SevenNet-0 (machine-learned potential) gives hexagonal NbS [P-6m2, hexagonal] (biaxially strained by +1% in the (10-10) plane) (remark: without LO-TO splitting) a highest zone-center phonon of 259 cm⁻¹.
DFT-PBEsol gives trigonal ZrVCSi [P-3m1, trigonal] a lowest optical phonon at the zone centre (negative if imaginary) of 107.2 cm⁻¹, a resistivity from phonons at 300 K (in the basal plane) of 20.60 μΩ cm, a resistivity from phonons at 300 K (along c) of 43.18 μΩ cm, an electron-phonon coupling constant λ of 0.329 and an electrons' mean free path at 300 K of 7.188 nm.
DFT-HSE06 predicts that HfPtCuSi2 [I-4m2] has a theoretical band gap of 0.00 eV.
PBE0 predicts that Mg2Zr3O8 [C2/m] has a theoretical smallest direct gap of 6.462 eV.